C15H18N2O4S (space group No. 2) by r2SCAN+rVV10 → electric field gradient V_zz at S 3.61 ×10²¹ V/m², EFG asymmetry parameter η at the S site 0.23, S NQCC (absolute value) 6.05 MHz, frequency of the uppermost S NQR line 3.05 MHz
V4MoFe (space group No. 123) by r²SCAN → minimum vanadium–iron bond distance d_min 2.55 Å, V–V nearest-neighbor distance 2.60 Å, minimum vanadium–molybdenum bond distance d_min 2.61 Å
MgMnUO6 (space group No. 102) by r2SCAN+U shifted to the HSE06 gap → refractive index in the long-wavelength limit 2.36, high-frequency dielectric constant 5.58, refractive index at a wavelength of 589 nm 2.50, Δn(λ → ∞) 0.105, 589 nm birefringence 0.094, Abbe number V_d 12
CeScBr5 (space group No. 11) by r2SCAN+rVV10 → heat of formation -1.96 eV/atom
NaTl2USe4 (space group P2/m) by r2SCAN+rVV10 → energy offset ΔE to the next same-spin valence band 0.41 eV
lithiophilite (LiMnPO4) by r2SCAN+U → effective hole mass parallel to a 3.6 m0, hole effective mass along the b axis 5.7 m0
MgPd3Au3 (space group No. 176) by r²SCAN → imaginary part of the interband dielectric function at 3 eV 9.1, imaginary part of the interband dielectric function at 5 eV 5.1
Ca2Au2Bi (space group No. 127) by r2SCAN+rVV10 → imaginary part of the interband dielectric function at 0.5 eV 20, imaginary part of the interband dielectric function at 0.75 eV 11, imaginary part of the interband dielectric function at 1 eV 28, imaginary part of the interband dielectric function at 1.25 eV 19, imaginary part of the interband dielectric function at 1.5 eV 11, imaginary part of the interband dielectric function at 2 eV 23
K2CuP (space group No. 63) by r2SCAN+rVV10 → heat of formation -0.43 eV/atom
C12H12CuN10O6 (space group P-1) by r2SCAN+rVV10 → mean net atomic charge of Cu from Bader analysis 1.18 e, mean net atomic charge of C from Bader analysis 0.23 e, mean net atomic charge of O from Bader analysis -0.56 e, mean net atomic charge of N from Bader analysis -0.18 e, mean net atomic charge of H from Bader analysis 0.10 e
Mg3Au2Ga4 (space group No. 12) by r²SCAN → reflectivity (450 nm) 68 %, reflectivity (550 nm) 68 %, reflectivity (633 nm) 68 %, reflectivity (650 nm) 68 %
Nb3SBr6Cl (space group No. 156) by r2SCAN+rVV10 → mean net atomic charge of Nb from Bader analysis 1.56 e, mean net atomic charge of S from Bader analysis -0.87 e, mean net atomic charge of Br from Bader analysis -0.52 e, mean net atomic charge of Cl from Bader analysis -0.68 e
Ni5GeSb (space group No. 123) by r²SCAN → spectral extent of optical hyperbolicity 0.00 eV, average interband ε₂ between 800 and 2500 nm 46
Ti5Ru6As (space group No. 71) by r²SCAN → Re(ε) at 633 nm 18, imaginary dielectric function ε_2(633 nm) 33
NiRhAuSn (space group F-43m) by r²SCAN → Ni 3d orbital occupancy per atom 9.0, occupied Ni 3d band centre relative to E_F -1.47 eV, Rh 4d orbital occupancy per atom 8.6, occupied Rh 4d band centre relative to E_F -2.45 eV, Au 5d orbital occupancy per atom 9.7, occupied Au 5d band centre relative to E_F -4.91 eV
Cs2NiAuBr6 (space group No. 139) by r2SCAN+U+rVV10 → mean atomic volume 30.6 Å^3/atom
ZrTaMn2 (space group No. 123) by r²SCAN → imaginary part of the interband dielectric function at 0.5 eV 34, imaginary part of the interband dielectric function at 0.75 eV 19, imaginary part of the interband dielectric function at 1 eV 12, imaginary part of the interband dielectric function at 1.25 eV 14, imaginary part of the interband dielectric function at 1.5 eV 19, imaginary part of the interband dielectric function at 2 eV 27
Ti3TaPd2 (space group No. 123) by r²SCAN → rigidity modulus 40.2 GPa, Young modulus 111 GPa, Poisson's ratio ν 0.38, calculated density 9.12 g cm⁻³, bulk modulus 160 GPa, universal anisotropy 3.7
perovskite LaPdO3 by r²SCAN → unscreened Drude ħω_p 3.36 eV, lowest principal unscreened plasma frequency 1.92 eV, lowest plasmon frequency 12.04 eV, solar absorptance α_s (opaque) 62 %, visible light transmission (VLT) through a 10 nm film 54 %, spectral extent of optical hyperbolicity 0.35 eV
EuPdSb (space group No. 62), 121Sb nuclear gamma resonance (NGR) spectrum by r²SCAN → chemical isomer shift of antimony with respect to InSb 1.46 mm/s, Sb quadrupole coupling constant -4.03 mm/s, electric field gradient V_zz at Sb 9.18 ×10²¹ V/m², EFG asymmetry parameter η at the Sb site 0.37
Fe2Rh3Ir4 (space group No. 12) by r²SCAN → mean net atomic charge of Fe from Bader analysis 0.71 e, mean net atomic charge of Rh from Bader analysis -0.17 e, mean net atomic charge of Ir from Bader analysis -0.23 e
CsPdSe (space group No. 12) by HSE06 → theoretical band gap 0.00 eV
TiPdZn (space group No. 40) by r²SCAN → mean atomic volume 14.9 Å^3/atom
C4H4N2NiO10V4 (space group No. 63) by r2SCAN+rVV10 → electric field gradient V_zz at Ni -5.73 ×10²¹ V/m², EFG asymmetry parameter η at the Ni site 0.06, Ni NQCC (absolute value) 22.4 MHz, frequency of the uppermost Ni NQR line 11.2 MHz, electric field gradient V_zz at V 6.17 ×10²¹ V/m², EFG asymmetry parameter η at the V site 0.33
GeSbSe (space group No. 12) by r2SCAN+rVV10 → mean atomic volume 28.3 Å^3/atom
Sc2Pd3Zn2 (space group No. 12) by r²SCAN → ρλ along the worst axis 18.6 ×10⁻¹⁶ Ω m²
Ba3Ce2PuO9 (space group No. 164) by r2SCAN shifted to the HSE06 gap → lowest photon energy with direct absorption coefficient α_dir ≥ 1 μm⁻¹ 3.04 eV, theoretical E_onset − E_g 0.04 eV, lowest photon energy with direct absorption coefficient α_dir ≥ 10 μm⁻¹ 3.62 eV, α at 589 nm (direct transitions only) 0.00 per μm, ideal solar cell efficiency for a 0.5 μm thick absorber with direct absorption only 2.0 %
C10H10N2NaO4ReS2 (space group No. 2) by r2SCAN+rVV10 → minimum oxygen–hydrogen bond distance d_min 0.97 Å, minimum carbon–hydrogen bond distance d_min 1.08 Å, minimum carbon–oxygen bond distance d_min 1.23 Å, minimum carbon–nitrogen bond distance d_min 1.36 Å, C–C nearest-neighbor distance 1.39 Å, minimum rhenium–oxygen bond distance d_min 1.70 Å
Sc2AlB6 (space group No. 191) by r²SCAN → Fermi-level DOS projected onto Sc 3d orbitals (per eV per Sc atom) 0.60, Fermi-level DOS projected onto Al 3p orbitals (per eV per Al atom) 0.060, Fermi-level DOS projected onto B 2p orbitals (per eV per B atom) 0.10
TiIrPtAl (space group No. 119) by r²SCAN → average interband ε₂ between 800 and 2500 nm 31
CaCu2O4 (space group No. 88) by r²SCAN → bulk modulus K 132 GPa
Pt2NiSn (space group No. 123) by r²SCAN → imaginary part of the interband dielectric function at 3 eV 13, imaginary part of the interband dielectric function at 5 eV 7.5